* tetragonal CeTiGe (P4/nmm): GGA-PBE rigidity modulus 29 GPa, tensile modulus 75 GPa
* monoclinic calcium metavanadate (C2/m): r²SCAN+rVV10 rigidity modulus 28 GPa, tensile modulus 67 GPa
* YPdZn (P-62m): r²SCAN rigidity modulus 27 GPa, tensile modulus 73 GPa
* GdWP (P-62m): r²SCAN rigidity modulus 79 GPa, tensile modulus 199 GPa
* orthorhombic dimolybdenum nitride (Pnnm): GGA-PBE rigidity modulus 133 GPa, tensile modulus 346 GPa; vs expt.: Mo2N (fcc, Fm-3m): Young's modulus = 401 GPa (film, nanoindentation)
* θ-dinickel silicide: r²SCAN rigidity modulus 68 GPa, tensile modulus 185 GPa; vs expt.: Ni2Si (Pnma): Young's modulus = 160.88 GPa
* tetragonal Th2Au (I4/mcm): r²SCAN rigidity modulus 25 GPa, tensile modulus 67 GPa
* trigonal Cs2Zr(PO4)2 (P-3m1): r²SCAN+rVV10 rigidity modulus 20 GPa, tensile modulus 53 GPa
* monoclinic Mg2CdAs2 (Cm): r²SCAN+rVV10 rigidity modulus 16 GPa, tensile modulus 45 GPa
* ThCr2Si2-type BaPd2As2 (I4/mmm): r²SCAN rigidity modulus 36 GPa, tensile modulus 92 GPa
* YZr3N4 (P4/mmm): r²SCAN rigidity modulus 156.6 GPa, tensile modulus 384 GPa
* hexagonal MnHfS2 (P63/mmc): r²SCAN rigidity modulus 67 GPa, tensile modulus 167 GPa
* orthorhombic potassium cuprate(III) (Cmcm): r²SCAN+rVV10 rigidity modulus 20 GPa, tensile modulus 51 GPa
* rhombohedral Tc2OsRh2 (R3m): r²SCAN rigidity modulus 182 GPa, tensile modulus 460 GPa
* tetragonal CeRu2P2 (I4/mmm): r²SCAN rigidity modulus 101.7 GPa, tensile modulus 246 GPa
* Au2InGa2 (P63/mmc): r²SCAN rigidity modulus 23 GPa, tensile modulus 65 GPa
* tetragonal KBaAg2Te4 (P4mm): r²SCAN+rVV10 rigidity modulus 16 GPa, tensile modulus 42 GPa
* tetragonal KZnBi2 (I4/mmm): r²SCAN+rVV10 rigidity modulus 13 GPa, tensile modulus 34 GPa
* orthorhombic TlBaSnSbTe5 (Cmc21): r²SCAN+rVV10 rigidity modulus 12.3 GPa, tensile modulus 31.9 GPa
* monoclinic KNi2CoO6 (Cm): r²SCAN+rVV10 rigidity modulus 40 GPa, tensile modulus 104 GPa
* cubic GdMg3 (Fm-3m): GGA-PBE rigidity modulus 26 GPa, tensile modulus 63 GPa
* cubic RbZnScF6 (F-43m): r²SCAN rigidity modulus 39 GPa, tensile modulus 103 GPa
* orthorhombic Ca2SiB7 (Pnma): r²SCAN rigidity modulus 100 GPa, tensile modulus 241 GPa
* hexagonal Sc3Ni2GaAl3 (P-6): r²SCAN rigidity modulus 56 GPa, tensile modulus 143 GPa